1. O6Pb2TiZr (space group R3m, rhombohedral), Co_Zr: DFT-HSE06 (remark: this charge state isn't settled) shortest Co–O bond length, q = -3 2.14 Å, Co displacement from the ideal lattice site, charge state -3 0.20 Å